Calculated properties

RPBE//rev-vdW-DF2 predicts that the reaction Cu(hfac)(vtms)(g) + 21/16 O2(g) → Cu(s) + vtms(g) + 5/4 CF4(g) + 7/8 CO2(g) + 23/8 CO(g) + HF(g) (hfac: hexafluoroacetylacetonate, vtms: vinyltrimethylsilane, SiC5H12) (remark: this method missed its lab check, putting depositions too far uphill) has an electronic reaction energy of -4.34 eV, a reaction free energy with each gas at 1 bar (200 °C) of -8.17 eV, a reaction free energy with each gas at 1 bar (300 °C) of -8.90 eV and a reaction free energy with each gas at 1 bar (400 °C) of -9.62 eV.

rev-vdW-DF2 gives the reaction TiBr<sub>4</sub>(g) + 8 SiH<sub>2</sub>I<sub>2</sub>(g) → TiSi<sub>2</sub>(s) + 4 SiI<sub>4</sub>(g) + 2 SiBr<sub>2</sub>(g) + 8 H<sub>2</sub>(g) (remark: this method missed its lab check, putting depositions too far uphill) an electronic reaction energy of 2.39 eV, a reaction free energy with each gas at 1 bar (200 °C) of -0.04 eV, a reaction free energy with each gas at 1 bar (300 °C) of -0.48 eV and a reaction free energy with each gas at 1 bar (400 °C) of -0.93 eV.

r²SCAN+rVV10//rev-vdW-DF2 predicts that the reaction MoCp2Cl2(g) + 2 CH3CH2OH(g) → Mo(s) + 2 CpH(g) + 2 CH3CHO(g) + 2 HCl(g) (remark: this method missed its lab check, putting depositions too far uphill) has an electronic reaction energy of 3.42 eV, a reaction free energy with each gas at 1 bar (200 °C) of 0.62 eV, a reaction free energy with each gas at 1 bar (300 °C) of 0.14 eV and a reaction free energy with each gas at 1 bar (400 °C) of -0.34 eV.

optB88-vdW//rev-vdW-DF2 predicts that the reaction Rh(Me-amd)(CO)2(g) + O2(g) → Rh(s) + CH3NC(CH3)NCH2(g) + 2 CO2(g) + 1/2 H2(g) (Me-amd: N,N'-dimethylacetamidinate) (remark: this method missed its lab check, putting depositions too far uphill) has an electronic reaction energy of -3.85 eV, a reaction free energy with each gas at 1 bar (200 °C) of -4.74 eV, a reaction free energy with each gas at 1 bar (300 °C) of -4.90 eV and a reaction free energy with each gas at 1 bar (400 °C) of -5.07 eV.

rev-vdW-DF2 gives the reaction CoCp2(g) + 20 H2O(g) → Co(s) + 10 CO2(g) + 25 H2(g) (remark: this method missed its lab check, putting depositions too far uphill) an electronic reaction energy of 7.46 eV, a reaction free energy with each gas at 1 bar (200 °C) of -3.69 eV, a reaction free energy with each gas at 1 bar (300 °C) of -5.12 eV and a reaction free energy with each gas at 1 bar (400 °C) of -6.62 eV.

RPBE//rev-vdW-DF2 gives the reaction 1/2 [ScI3]2(g) + 5/2 SiH3N(CH3)2(g) → ScSi(s) + 5/2 CH3NCH2(g) + 3/2 SiI2(g) + 5 H2(g) (remark: this method missed its lab check, putting depositions too far uphill) an electronic reaction energy of 6.13 eV, a reaction free energy with each gas at 1 bar (200 °C) of 1.79 eV, a reaction free energy with each gas at 1 bar (300 °C) of 1.03 eV and a reaction free energy with each gas at 1 bar (400 °C) of 0.25 eV.

optB88-vdW//rev-vdW-DF2 predicts that the reaction NiCp(NO)(g) + 5 O2(g) → Ni(s) + 5 CO2(g) + 3/2 H2(g) + 1/2 N2(g) + H2O(g) (remark: this method missed its lab check, putting depositions too far uphill) has an electronic reaction energy of -22.84 eV, a reaction free energy with each gas at 1 bar (200 °C) of -24.04 eV, a reaction free energy with each gas at 1 bar (300 °C) of -24.26 eV and a reaction free energy with each gas at 1 bar (400 °C) of -24.49 eV.

optB88-vdW//rev-vdW-DF2 gives the reaction Co(iPr-amd)2(g) + Si2H6(g) → CoSi2(s) + 4 CH3CCH(g) + 2 CH3CN(g) + 9 H2(g) + N2(g) (iPr-amd: N,N'-diisopropylacetamidinate) (remark: this method missed its lab check, putting depositions too far uphill) an electronic reaction energy of 10.74 eV, a reaction free energy with each gas at 1 bar (200 °C) of -0.86 eV, a reaction free energy with each gas at 1 bar (300 °C) of -2.86 eV and a reaction free energy with each gas at 1 bar (400 °C) of -4.86 eV.